Q: What does PBEsol on HSE06 geometries give for Mg on Ga's site with added H (charge 0; 3.3 Å into the amorphous InGaZnO4 from the interface; nearest its centre are O at 1.1 Å, O at 2.0 Å and Ga at 2.0 Å) in a stack of amorphous SiO₂ on an amorphous InGaZnO₄ substrate (structural model 2) (remark: atoms' shifts narrowly missed their lab check; one small model of the interface)?
A: The defect-induced initial-state Zn 2p CLS of a single atom at 2.4 Å from the centre of the defect is 0.25 eV, the defect-induced initial-state O 1s CLS of a single atom at 3.0 Å from the centre of the defect is -0.11 eV, the defect-induced initial-state O 1s CLS of a single atom at 3.1 Å from the centre of the defect is 0.06 eV, the defect-induced initial-state O 1s CLS of a single atom at 3.4 Å from the centre of the defect is 0.08 eV, the defect-induced initial-state O 1s CLS of a single atom at 3.7 Å from the centre of the defect is 0.12 eV and the initial-state O 1s core-electron binding energy shift (ΔCEBE) induced by the defect on one atom lying 3.8 Å from its centre, the lower in value of 2 classes at that radius is -0.52 eV.